First-principles data

With PBEsol on rescaled r²SCAN geometries, we obtain for the point defect Fᵢ in Ta₄N₃ (space group No. 139) (under 1 bar of F2, if no compound forms) (remark: not checked against measurements) a log10 of the fluorine solubility (atoms per host atom) at 100 °C of -5.3, a log10 of the fluorine solubility (atoms per host atom) at 400 °C of -4.9 and a log10 of the fluorine solubility (atoms per host atom) at 800 °C of -4.6.